Simulation summary

am-HfO2 with a surface OH concentration of 6.7 per nm², reacted SiMe2Cl2 (split into C2H6ClSi (on O) and Cl (on Hf)), coverage 0.84 per nm²
functional: r²SCAN on r²SCAN+rVV10 geometries
remark: one small patch, and a learned potential made the glass; other products may be lower
adsorption-induced vacuum level shift ΔE_vac (relative to the surface without adsorbate): 0.46 eV

Si0.5Ge0.5(100) with OH and H coadsorbed at the Si and Ge sites, respectively, of every dimer, on alternate sides of the row, reacted C2H4 (inserted into a surface Ge-Si bond), coverage 0.82 per nm²
functional: r²SCAN on r²SCAN+rVV10 geometries
remark: one random arrangement of the alloy; other products may be lower
adsorption-induced vacuum level shift ΔE_vac (relative to the surface without adsorbate): 0.08 eV

bare hexagonal La2O3(0001), reacted XeF2 (split into Xe (on La) and 2 × F (on La)), coverage 0.83 per nm²
functional: r²SCAN on r²SCAN+rVV10 geometries
remark: other products may be lower
adsorption-induced vacuum level shift ΔE_vac (relative to the surface without adsorbate): -0.15 eV

GaN(10-10) surface with every topmost Ga capped by one OH and every topmost N by one H, reacted SiMe3Cl (split into C3H10OSi (with OH from the slab, with no bond to the surface) and Cl (on Ga)), coverage 1.01 per nm²
functional: r²SCAN on r²SCAN+rVV10 geometries
remark: other products may be lower
adsorption-induced vacuum level shift ΔE_vac (relative to the surface without adsorbate): 0.06 eV

clean (101) face of TiO2 in the anatase structure, intact adsorbed AlMe2(OiPr), coverage 0.86 per nm²
functional: r²SCAN on r²SCAN+rVV10 geometries
adsorption-induced vacuum level shift ΔE_vac (relative to the surface without adsorbate): -0.35 eV

β-Si3N4 (10-10) surface without adsorbates, intact adsorbed BCl3, coverage 0.76 per nm²
functional: r²SCAN on r²SCAN+rVV10 geometries
remark: at best metastable, as a reacted form is lower; a bond of the surface opens
adsorption-induced vacuum level shift ΔE_vac (relative to the surface without adsorbate): -0.74 eV

bare α-Al2O3(0001), intact adsorbed CF2, coverage 0.73 per nm²
functional: r²SCAN on r²SCAN+rVV10 geometries
remark: at best metastable, as a reacted form is lower
adsorption-induced vacuum level shift ΔE_vac (relative to the surface without adsorbate): -0.09 eV